Simulation summary

Compound	Case	Method	Remark	Result
O2 adsorbed on chlorinated α-Al2O3(0001), with 5.1 terminal Cl and 5.1 bridging OH per nm²	coverage 0.73 per nm², intact	RPBE-D3//r²SCAN+rVV10	not checked against measurements	adsorption energy (negative if bound) -0.08 eV
H2 adsorbed on (CH3)3CN-precovered Mo(321) with 3.0 (CH3)3CN per nm²	1.67 nm² cell	r²SCAN+rVV10//rev-vdW-DF2	the same calculation in rev-vdW-DF2 missed its lab check on clean surfaces; the layer rearranges into a higher form than its reference, and a lower one may exist; an adsorbed state may be short-lived; it may split as it lands; the layer has a lower arrangement that the search missed; the search may have missed a lower arrangement of the layer	adsorption energy (negative if bound) -0.28 eV
HCN adsorbed on Al/Cu-terminated η2-CuAl (001) (b < c < a axis convention)	-	r²SCAN+rVV10//rev-vdW-DF2	the same calculation in rev-vdW-DF2 missed its lab check	adsorption energy (negative if bound) -1.35 eV; formation energy (against CH4(g), NH3(g) and H2(g)) 2.23 eV
Al(CH3)2Cl adsorbed on Al-terminated Al3Ta(110) precovered with 5.7 I per nm²	1.4 nm² cell	optB88-vdW//rev-vdW-DF2	the same calculation in rev-vdW-DF2 missed its lab check on clean surfaces	adsorption energy (negative if bound) -1.15 eV
adsorbed HfF4 on the silicon-terminated (210) surface of HfSi (indexed with b < c < a)	-	RPBE//rev-vdW-DF2	the same calculation in rev-vdW-DF2 missed its lab check	adsorption energy (negative if bound) -1.07 eV; formation energy (against Hf(s), HF(g) and H2(g)) -7.51 eV
CO adsorbed on Rh(100)	-	RPBE//rev-vdW-DF2	the same calculation in rev-vdW-DF2 missed its lab check	adsorption energy (negative if bound) -1.66 eV; formation energy (against CH4(g), H2O(g) and H2(g)) 1.06 eV
AlCl3/Al-terminated RuAl(100) with an O precoverage of 16.7 nm⁻²	1.07 nm² cell	rev-vdW-DF2	this method missed its lab check on clean surfaces; the surface itself rearranges; the layer rearranges into a lower form than its reference; it may split as it lands; the layer has a lower arrangement that the search missed	adsorption energy (negative if bound) -3.05 eV
CH3CH2I adsorbed on Ru(0001) precovered with 1.3 dmpd per nm²	1.59 nm² cell, dmpd: 2,4-dimethylpentadienyl	r²SCAN+rVV10//rev-vdW-DF2	the same calculation in rev-vdW-DF2 missed its lab check on clean surfaces	adsorption energy (negative if bound) -1.46 eV
SiH2Cl2 on the Si-terminated PtSi(011) surface (axes b < a < c) with a precoverage of 17.7 Pt per nm²	1.58 nm² cell	r²SCAN+rVV10//rev-vdW-DF2	the same calculation in rev-vdW-DF2 missed its lab check on clean surfaces; an adsorbed state may be short-lived; it may split as it lands	adsorption energy (negative if bound) -0.83 eV
SiH2I2 adsorbed on Si-terminated tetragonal MoSi2(112) precovered with 1.8 C6H6 per nm²	1.65 nm² cell	RPBE//rev-vdW-DF2	the same calculation in rev-vdW-DF2 missed its lab check on clean surfaces	adsorption energy (negative if bound) 0.42 eV
Cl(ads) on NiAl(110) with Al/Ni termination and 12.8 H(ads) per nm² already present	0.94 nm² cell	RPBE//rev-vdW-DF2	the same calculation in rev-vdW-DF2 missed its lab check on clean surfaces	adsorption energy (negative if bound) -2.89 eV; change in adsorption energy from the clean surface (positive if weaker) -0.11 eV
tmeda adsorbed on Si-terminated NiSi2(111) precovered with 5.2 Cl per nm²	1.15 nm² cell, tmeda: tetramethylethylenediamine	optB88-vdW//rev-vdW-DF2	the same calculation in rev-vdW-DF2 missed its lab check on clean surfaces	adsorption energy (negative if bound) -1.61 eV; change in adsorption energy from the clean surface (positive if weaker) -0.02 eV
octafluorocyclobutane adsorbed on Ge(100)-(2×1), with one OH and one H on each dimer, and every OH on the same side of the row	coverage 0.78 per nm², intact	RPBE-D3//r²SCAN+rVV10	not checked against measurements	adsorption energy (negative if bound) -0.23 eV
SiH3N(CH3)2 adsorbed on Ru/Si-terminated CsCl-type RuSi(110) precovered with 6.2 CO per nm²	0.97 nm² cell	RPBE//rev-vdW-DF2	the same calculation in rev-vdW-DF2 missed its lab check on clean surfaces; the surface itself rearranges; an adsorbed state may be short-lived	adsorption energy (negative if bound) 0.36 eV
InMe3 adsorbed on Si(111), with one F on each top Si atom	coverage 0.87 per nm², intact	rev-vdW-DF2//r²SCAN+rVV10	not checked against measurements; an idealized termination	adsorption energy (negative if bound) -0.30 eV
O2 adsorbed on bare Ag(111)	coverage 0.87 per nm², intact	rev-vdW-DF2	the same calculation in r2SCAN+rVV10 missed its lab check	adsorption energy (negative if bound) -0.22 eV